Computed values

r2SCAN+rVV10 run on clean (110) surface of tantalum, Cl atom (in AlCl2; bonded to Al, and to Ta of the surface) of the adsorbed product of the step AlCl3 → AlCl2* + Cl*, surface coverage 0.81 nm⁻² (remark: the product may have lower forms) finished: d(Cl–Al) = 2.34 Å, Cl–Ta(surf) bond length = 2.50 Å, Δz above the uppermost heavy atom of the adsorbate-free surface = 2.7 Å
r2SCAN+rVV10 run on pristine anatase TiO2(101), Cl atom (bonded to Al) of intact adsorbed AlCl3, surface coverage 0.86 nm⁻² finished: d(Cl–Al) = 2.09 Å, Δz above the uppermost heavy atom of the adsorbate-free surface = 3.1 Å
r2SCAN+rVV10 run on clean (0001) surface of ruthenium, Cl atom (bonded to Al, and to Ru of the surface; one of 2 alike) of intact adsorbed AlMeCl2, surface coverage 0.99 nm⁻² (remark: at best metastable, as a reacted form is lower) finished: d(Cl–Al) = 2.30 Å, Cl–Ru(surf) bond length = 2.46 Å, Δz above the uppermost heavy atom of the adsorbate-free surface = 2.5 Å